We ran ωB97X-D3(BJ) on the product complex of the gas-phase ligand exchange WHF5 + AlH3 → WH2F4 + AlH2F (singlet) and found that its d(Al–F) for the bond formed by the reaction is 1.82 Å and its MBO of the Al–F bond that forms in the reaction is 0.61.
We ran ωB97X-D3(BJ) on the product complex of the gas-phase ligand exchange AlHF2 + AlH3 → AlH2F + AlH2F (calculated as a singlet) and found that its interatomic distance R(Al-F) for the bond cleaved during the reaction is 1.83 Å, its bond order (Mayer) of the Al–F bond broken on going from reactants to products is 0.57, its interatomic distance R(Al-H) for the bond cleaved during the reaction is 3.76 Å, its bond order (Mayer) of the Al–H bond broken on going from reactants to products is 0.00, its d(Al–H) for the bond formed by the reaction is 1.57 Å and its MBO of the Al–H bond that forms in the reaction is 0.96.
We ran ωB97X-D3(BJ) on the reactant complex (RC) for the ligand-exchange reaction Nb(CH<sub>3</sub>)<sub>2</sub>F<sub>3</sub> + Al(CH<sub>3</sub>)<sub>3</sub> → Nb(CH<sub>3</sub>)<sub>3</sub>F<sub>2</sub> + Al(CH<sub>3</sub>)<sub>2</sub>F in the gas phase (calculated as a singlet) and found that its d(Al–F) for the bond formed by the reaction is 1.89 Å and its MBO of the Al–F bond that forms in the reaction is 0.42.
When the product adduct in the gas-phase ligand-exchange reaction of WH<sub>3</sub>F<sub>3</sub> with AlH<sub>3</sub> to give WH<sub>4</sub>F<sub>2</sub> and AlH<sub>2</sub>F (calculated as a singlet) is calculated with ωB97X-D3(BJ), the d(Al–F) for the bond formed by the reaction is 1.65 Å and the MBO of the Al–F bond that forms in the reaction is 1.09.